Calculated properties

[r2SCAN+rVV10] C9H11NO4S (P21): electron effective mass m* = 3.50 m_0
[r2SCAN+U] TlFeSbF6 (P1): Fe magnetic moment = 3.37 Bohr magnetons
[DFT (r2SCAN)] Cr1 Mo1 V2 (R-3m): intensity reflection coefficient at 450 nm = 58 %, intensity reflection coefficient at 550 nm = 59 %, intensity reflection coefficient at 633 nm = 58 %, intensity reflection coefficient at 650 nm = 58 %
[r2SCAN+rVV10] Bi1 Sc3 Te2 (I4/mmm): real part of the dielectric function at 633 nm = 4.3, ε″(633 nm) = 7.6
[r2SCAN + SOC] Br4 Cl3 Nb3 S1 (P3m1): valence-band spin splitting = 4 meV, spin splitting Δ_CB = 0.00 meV
[r2SCAN+rVV10] C19H12ClN3O (P-1): number of electrons in occupied 2p states per N atom = 3.3, normalized first moment of the occupied N 2p projected density of states about the VBM = -4.41 eV, number of electrons in occupied 3p states per Cl atom = 5.1, normalized first moment of the occupied Cl 3p projected density of states about the VBM = -3.66 eV
[hybrid DFT (HSE06)] NaInTe2 (I4/mcm): calculated minimum direct band gap = 1.53 eV, calculated band gap including spin-orbit coupling = 1.23 eV, calculated E_g^dir (with SOC) = 1.52 eV
[DFT (r2SCAN)] Ga2 La1 Rh2 (I4/mmm): EFG tensor eigenvalue V_zz for Ga = 1.70 ×10²¹ V/m², quadrupole asymmetry parameter for gallium = 0.00, Ga quadrupolar coupling magnitude = 7.05 MHz, highest pure quadrupole resonance frequency of gallium = 3.52 MHz
[DFT (r2SCAN)] TiCrRhZn (F-43m) (remark: metallic, and in good metals electrons carry most of the heat): ratio of bulk modulus to shear modulus = 1.93, longitudinal wave speed c_L = 5.94 km/s, shear sound velocity = 3.29 km/s, v_m = 3.66 km/s, characteristic Debye temperature Θ = 451 K, minimal lattice thermal conductivity (k_min) = 1.2 W/(m K)
[DFT (r2SCAN)] Ga2 Pt4 Y1 (P42/mnm): interband contribution to ε_2 at 3 eV = 13, interband contribution to ε_2 at 5 eV = 6.7
[r2SCAN+U] Co1 O6 Ti1 W1 (P-31c): m_e* (∥ ab) = 3.4 m_0, effective electron mass in the c direction = 4.3 m_0
[r2SCAN+rVV10] Sc2 Se6 Tl3 V1 (C2/m): V-site μ_spin magnitude (incl. SOC) = 1.91 Bohr magnetons, spin contribution to the total magnetic moment with SOC = 2.04 μB per formula unit